Simulation summary

Crystal  System  Functional  Remark  Relative energy of the identically strained bulk counterpart (unstrained monoclinic P21/c bulk taken as zero) [meV per cation]
isolated slab with 8 metal-atom layers built from bulk ferroelectric Pca21 Hf0.5Zr0.5O2 in the (101) orientation  P ∥ c, alternating Hf/Zr planes, ε_biaxial = -3%, clean  PBEsol on r²SCAN+rVV10 geometries  not checked against measurements  124.4